| Compound | Symmetry | System | Theory | Remark | Result |
|---|---|---|---|---|---|
| the aqueous cleavage of the Si-N bond of Si(NH2)2(OH)-NHSiH3 (a cluster model of silicon nitride) by NH3 | - | 3 further explicit waters, etchant at 1 mol/L, an alternative to the lowest path found, associative path | PBE0-D3(BJ)/SMD//B3LYP-D4 | this method missed its lab check; ωB97M-V's Si-N barriers are far below those from measured etch rates | overall free-energy barrier ΔG‡ (25 °C, largest climb from the reactants or any earlier minimum) 93.5 kJ/mol |
| amorphous SiO2 surface with an OH density of 4.1 nm⁻² | - | reaction tBuCOOH → O2CtBu* + H* (by O-H scission, opening one of the surface's Si-O bonds; tBuCOOH = pivalic acid), supercell area of 1.45 nm² | r2SCAN+rVV10 | one patch of a glass that a learned potential made; the slab has a lower form | dTS(H–O) of the bond formed in the reaction 0.98 Å; dTS(O–Si) of the bond formed in the reaction 1.65 Å; dTS(O–H) of the bond cleaved in the reaction 2.22 Å; dTS(O–Si) of the bond cleaved in the reaction 2.15 Å; TS imaginary frequency (lower bound) 50 cm^-1 |
| HF adsorbed on bare rutile GeO2(110) | - | coverage 0.93 per nm², reacted: split into F (on Ge) and H (on O), 1 F-H bond opened | HSE06-D3//r2SCAN+rVV10 | not checked against measurements; depends on the slab's thickness | ΔE_ads, reactive, from the gas phase (exothermic < 0) -1.81 eV |
| polar orthorhombic (Pca21) ZrO2 with Er on 12.5% of the cation sites and compensating vacancies on 3.12% of the O sites | - | stress-free, one quasi-random Zr28Er4O62 cell | PBEsol | not checked against measurements; a more distorted form of the stress-free polar phase is lower | ⟨ε∞⟩ 5.30 |
| OH on Si(100)-(2×1) where every dimer carries one NH2 on one atom and one H on the other, the NH2 always on the same side of the row | - | not dissociated, surface concentration 0.85E14 cm-2 | r2SCAN+rVV10 | a bond of the surface opens | adsorbate net charge from Bader analysis -0.88 e; adsorbate-induced shift of the vacuum level -0.13 eV; adsorbate spin magnetic moment from Hirshfeld partitioning (absolute value) 0.01 μB |
| As-substituted 2H-MoS2 (P63/mmc, 2.08% of S replaced, N_As = 7.7×10²⁰ cm⁻³) | - | bulk layered material, ordered neutral dopants, lattice constants fixed at pristine r2SCAN+rVV10 values, SOC neglected | r2SCAN on r2SCAN+rVV10 geometries | not checked against measurements | ΔE_VBM (doped minus undoped, host cores aligned) 0.076 eV; band-unfolding weight of the VBM state 96 %; As-projected weight of the valence-band edge 2.2 %; doping-induced conduction band edge shift (aligned at the host cores) 0.018 eV; CBM spectral weight 97 %; As character of the CBM 0.2 % |
| (110) NiF2 | - | reaction Ni* + F* + SiCl4(g) → NiCl* + SiFCl3(g) at a top Ni atom (originally bonded to 5 F), cell area 1.20 nm² | HSE06-D3(BJ)//r2SCAN+rVV10 | not checked against measurements; a state may be metastable | reaction energy of the ligand's uptake -0.43 eV |
| monoclinic HfZrO4 (hafnium zirconate) | P21 | Cu_i center, chemically ordered alloy | HSE06 | this charge state isn't settled | d_min(Cu–O), q = -2 2.04 Å; d_min(Cu–O), q = -3 2.02 Å |
| amorphous In-Ga-Zn oxide (In:Ga:Zn = 2:2:1) | - | O atom (bonded to 1 In, 1 Ga and 1 Zn; 2.01 Å from the defect) at interstitial H (charge -1; as a hydroxyl; nearest metals Ga at 2.3 Å, Ga at 2.8 Å, In at 2.9 Å, Zn at 2.9 Å and In at 3.3 Å) | HSE06 on r2SCAN geometries | such values missed their lab check; a learned potential made the glass; metals trap two of the electrons, and in HSE06 such forms are almost never as stable as charge +1; includes a lasting rearrangement of the glass; the sign means little, as η is near 1 | ¹⁷O quadrupole coupling constant (C_Q) 4.25 MHz |
| gaseous AlMe2(CH2SiMe3) | - | name: dimethyl(trimethylsilylmethyl)aluminium | B2GP-PLYP-D3(BJ)//ωB97X-D3(BJ) | - | ionization energy without geometry relaxation 9.01 eV; adiabatic ionization potential 8.20 eV |
| In-Ga-Zn oxide (amorphous, 1:1:2 metal atomic ratio) | - | O atom (bonded to 2 In and 2 Zn; 3.08 Å from the defect) at an O vacancy holding one H (charge +1; as H on metal; the missing O was bonded to 1 In and 2 Zn; nearest metals Zn at 1.8 Å, Zn at 1.9 Å, In at 2.8 Å, Zn at 2.8 Å and Zn at 3.3 Å) | LAK on r2SCAN geometries | such values missed their lab check; a learned potential made the glass; the sign means little, as η is near 1 | ¹⁷O quadrupole coupling constant (C_Q) -1.99 MHz |
| O-precovered Ir(111) (9.7 O per nm²) with adsorbed CO | - | A = 1.03 nm² | optB88-vdW//rev-vdW-DF2 | the same calculation in rev-vdW-DF2 missed its lab check on clean surfaces; the layer rearranges into a higher form than its reference, and a lower one may exist; the search may have missed a lower arrangement of the layer | adsorbate binding energy (negative = attractive) -1.48 eV; change in adsorbate binding energy from the clean surface (positive = weakened, negative = strengthened) 0.66 eV |
| MgSiO3 (amorphous) | - | reaction Si-O + HF → Si-F + H-O of one molecule with one Si-O bond, at one 1.62 Å bond picked as typical, with the attacked Si bonded to 4 O, and the leaving O to 1 Si and 2 Mg at angles of 98° and 130° to the bond, at the transition state | r2SCAN+rVV10 | a learned potential made the glass; other bonds change too; the highest of 2 saddles | leaving-group distance d(Si–O_lg) at the attacked Si 1.87 Å; Si(attacked)–F(molecule) distance 1.78 Å; d(F_molecule–H_transferred) 1.84 Å; leaving O–transferred H separation 0.98 Å |
| Ni(CO)3⁺ formation via neutral loss of PH3 from Ni(CO)3(PH3)⁺ in the gas phase | - | - | ωB97M-V//ωB97X-D3(BJ) | not checked against measurements; far from the other functionals; the double hybrid and the other functionals disagree | 0 K dissociation energy 1.20 eV |
| Ti(CH3CH(CH2)CH3)CpCl2 adsorbed on Al-terminated Al3Ti(110) | - | - | rev-vdW-DF2 | - | shortest titanium-titanium bond from adsorbate to surface 2.67 Å; closest Ti(ads)–Al(surf) contact 2.75 Å; closest C(ads)–Al(surf) contact 2.16 Å; closest Cl(ads)–Al(surf) contact 2.39 Å; longest Ti–C bond in the adsorbed species 2.67 Å; d(Ti–H) in the adsorbate 2.07 Å |
| TiN(111) ending in a complete oxygen layer at the would-be nitrogen sites, with every third O atom bonded to H | - | trimethylaluminium adsorbed, supercell area of 0.93 nm² | r2SCAN+rVV10 | - | Δμz of the cell on adsorption, with z along the outward normal and positive meaning positive end outward -0.51 e Å; Δφ on adsorption 1.00 eV; ZPVE contribution to the adsorption energy 0.09 eV; entropy change upon adsorption within the harmonic approximation, T = 250 °C, p = 1 bar -212 J/(mol K) |
| an isolated pair of neutral Ti and Cu atoms | - | lowest electronic state found, head-on collision, by centre-of-mass energy | scalar-relativistic ωB97M-V | not checked against measurements | apsis of the collision at 1 eV 1.821 Å; apsis of the collision at 3 eV 1.667 Å; apsis of the collision at 10 eV 1.419 Å; apsis of the collision at 30 eV 1.186 Å; apsis of the collision at 100 eV 0.934 Å; apsis of the collision at 300 eV 0.712 Å |
| clean (0001) surface of ruthenium | - | reaction Ru(tmm)(CO)3 → C7H5O3Ru* + H* (by C-H scission; Ru(tmm)(CO)3 = tricarbonyl(trimethylenemethane)ruthenium) at a full inhibitor layer of 1,3-dimethylimidazol-2-ylidene (bound by IMe → C5H7N2* + ½ H2; 3.8 per nm²), less one molecule per cell,, supercell area of 1.57 nm² | r2SCAN+rVV10 | - | Bader net atomic charge of the reacting Ru at the saddle point 0.10 e; Bader net atomic charge of the reacting C at the saddle point -0.36 e; Bader net atomic charge of the reacting H at the saddle point -0.03 e |
| [VCl(OH)(H2O)4]+ in water | - | six-coordinate octahedral, total spin 1 | ωB97M-V/SMD//B3LYP-D4 with no outer waters | - | ε_HOMO -9.531 eV; ε_LUMO (orbital may be diffuse) -0.093 eV; solvation energy ΔE_solv in implicit solvent -391.2 kJ/mol; dipole moment μ about the centre of mass 14.80 D |
| zinc blende Ga0.75Sc0.25N with Lu on 16.7% of the cation sites | - | stress-free, one quasi-random Ga28Sc12Lu8N48 cell | r2SCAN+rVV10 | - | effective coordination number around N 3.9; mean bond distance of N to its bonded neighbours 2.018 Å |
| thermal ALD of CoSi2 on Si-terminated CoSi2(111) from Co(EtCp)2, then SiH3N(CH3)2 | - | doses: 10 Pa for 2 s then 100 Pa for 10 s, with 5 s purges | a mean-field microkinetic model on rev-vdW-DF2 (worse than guessing on published processes) | this model missed its lab check; growth from the precursor alone may be false; the model has no sink for the precursor's carbon, so any that stays limits growth; no growth of CoSi2, with solid C favoured; that may be false, as this functional puts deposition too far uphill | net Co growth per cycle at 100 °C 0.00 atoms/nm²; net Si growth per cycle at 100 °C 0.00 atoms/nm²; net Co growth per cycle at 200 °C 0.00 atoms/nm²; net Si growth per cycle at 200 °C 0.00 atoms/nm²; net Co growth per cycle at 400 °C 0.064 atoms/nm²; net Si growth per cycle at 400 °C 0.13 atoms/nm² |
| reactant adduct in the vapor-phase protolysis step NbI5 + N2H4 → Nb(NH2NH)I4 + HI | - | singlet state | r2SCAN-D4//ωB97X-D3(BJ) | not checked against measurements | H_rel (298 K, separated reactants as zero) -97.5 kJ/mol |
| gas-phase reaction AlMe2Cl + H2O → AlMe2(OH) + HCl | - | - | ωB97M(2)//ωB97M-V | not checked against measurements; the saddle lies below the separated products; the reactants first form a complex; the barrier from the reactants' complex may be much higher | enthalpy of activation at 298 K (one step, relative to separated reactants) 1.3 kJ/mol |
| Si2N2O (amorphous) | - | reaction Si-O + HF → Si-F + H-O of one molecule with one Si-O bond, for a single site chosen for its low-energy product, bond length 1.68 Å, the Si under attack bound to 3 O and 1 N and the departing O to 2 Si at 89° to that bond | PBE0-D3(BJ) on r2SCAN+rVV10 geometries | the same calculation in r2SCAN+rVV10 missed its lab check on reaction energies; a learned potential made the glass; other bonds change too; the molecule splits at another bond first | reaction energy ΔE referenced to the isolated molecule and the bare glass, negative if favorable -1.26 eV |